First-principles data

When the reaction [C6H6N]* + GaMe3 → Me* + [C6H6N]GaMe2 (GaMe3 = trimethylgallium) at a full inhibitor layer of aniline (bound by aniline → C6H6N* + ½ H2; 4.5 per nm²) on bare TiN(100) (1.78 nm² cell) is calculated with r2SCAN+rVV10 (remark: not checked against measurements), the final-state energy with products adsorbed, relative to reactants at infinite separation is 1.29 eV and the reaction energy between isolated reactants and isolated products is 1.33 eV. We ran transition-state theory on HSE06-D3(BJ)//r2SCAN+rVV10 on the reaction [C6H5N]H* + Hf(NMe2)4 → [C6H5N]Hf(NMe2)3* + HNMe2 (Hf(NMe2)4 = tetrakis(dimethylamido)hafnium) at a full inhibitor layer of aniline (bound by aniline → C6H6N* + H*; 1.7 per nm²) on clean amorphous HfO2 (1.19 nm² cell, gas at 10 Pa) (remark: not checked against measurements; one patch of a glass that a learned potential made; with estimated vibrations) and found that its lg(r_net / s⁻¹) per site, competing pathways excluded, T = 150 °C is -11.3, its lg(r_net / s⁻¹) per site, competing pathways excluded, T = 250 °C is -8.4 and its lg(r_net / s⁻¹) per site, competing pathways excluded, T = 350 °C is -8.0. When the reaction C8H17S* + H2 → OctSH + H* at a full inhibitor layer of 1-octanethiol (bound by OctSH → C8H17S* + ½ H2; 6.1 per nm²) on clean Cu(111) (1.48 nm² cell, gas at 10 Pa) is calculated with transition-state theory on r2SCAN+rVV10 (remark: this method missed its lab check on layers' densities and losses), the Arrhenius-form activation energy for release of the gaseous product from the surface at 250 °C is 1.56 eV, the log10 of the pre-exponential factor for product desorption in s⁻¹ at 250 °C is 20.4 and the lg(k_des/s⁻¹) for gaseous product desorption, T = 250 °C is 5.4. We ran transition-state theory on rev-vdW-DF2//r2SCAN+rVV10 on (cyclopentadienyl)tris(dimethylamido)hafnium adsorbed on a full inhibitor layer of butyltrihydroxysilane (bound by Si(nBu)(OH)3 → SiC4H11O3* + ½ H2; 5.1 per nm²) on clean Ru(0001) (1.57 nm² cell, gas at 10 Pa) (remark: not checked against measurements; with estimated vibrations) and found that its base-10 logarithm of the equilibrium fractional coverage of the intact adsorbate at 250 °C, without reactions is -9.9. When triethylaluminium adsorbed on a full inhibitor layer of aniline (bound by aniline → C6H6N* + ½ H2; 2.7 per nm²) on clean W(110) (1.48 nm² cell) is calculated with transition-state theory on rev-vdW-DF2//r2SCAN+rVV10 (remark: not checked against measurements; with estimated vibrations), the Arrhenius activation energy of molecular desorption at 250 °C is 1.17 eV, the log10 k_des (k_des in s⁻¹) for desorption of the intact molecule at 150 °C is 6.5, the log10 k_des (k_des in s⁻¹) for desorption of the intact molecule at 250 °C is 9.2 and the log10 k_des (k_des in s⁻¹) for desorption of the intact molecule at 350 °C is 11.0. We ran transition-state theory on optB88-vdW//r2SCAN+rVV10 on the reaction O-H* + Ru(acac)2(CO)2 → O-Ru(acac)(CO)2* + Hacac (Ru(acac)2(CO)2 = bis(acetylacetonato)dicarbonylruthenium) at a full inhibitor layer of (dimethylamino)trimethylsilane (bound by SiMe3(NMe2) + H* → SiC3H9* + C2H7N; 2.8 per nm²), less one molecule per cell, on amorphous SiO2 with 4.1 OH per nm² (1.45 nm² cell, gas at 10 Pa) (remark: not checked against measurements; crowded by its periodic images; from a constrained structure, not a true saddle; one patch of a glass that a learned potential made; the slab has a lower form; the top may be a constrained point on the way into the layer; with estimated vibrations) and found that its lg(r_net / s⁻¹) per site, competing pathways excluded, T = 150 °C is -6.0, its lg(r_net / s⁻¹) per site, competing pathways excluded, T = 250 °C is -4.6 and its lg(r_net / s⁻¹) per site, competing pathways excluded, T = 350 °C is -3.9. We ran transition-state theory on ωB97M-V//r2SCAN+rVV10 on tetrakis(ethylmethylamido)hafnium adsorbed on OH/H-terminated Si(100)-(2×1) (one of each per dimer, all OH on the same side of the dimer row) (1.18 nm² cell, gas at 10 Pa) (remark: not checked against measurements; crowded by its periodic images) and found that its base-10 logarithm of the equilibrium fractional coverage of the intact adsorbate at 250 °C, without reactions is -6.0. When H2 adsorbed on amorphous Si3N4 with 4.3 NH2 and 4.3 NH per nm², carrying the product of Ru(PhEt)(Et-chd) → Ru(PhEt)* + Et-chd (1.16 nm² cell) is calculated with transition-state theory on r2SCAN+rVV10 (remark: not checked against measurements; includes a rearrangement of the surface; one patch of a glass that a learned potential made; the precursor's own reaction is doubtful; the reference surface relaxed to a lower form; the slab has a lower form), the Arrhenius activation energy of molecular desorption at 250 °C is 0.11 eV, the log10 of the attempt frequency for molecular desorption in s⁻¹ at 250 °C is 12.4, the log10 k_des (k_des in s⁻¹) for desorption of the intact molecule at 150 °C is 11.1, the log10 k_des (k_des in s⁻¹) for desorption of the intact molecule at 250 °C is 11.3, the log10 k_des (k_des in s⁻¹) for desorption of the intact molecule at 350 °C is 11.5 and the log10 k_des (k_des in s⁻¹) for desorption of the intact molecule at 450 °C is 11.6.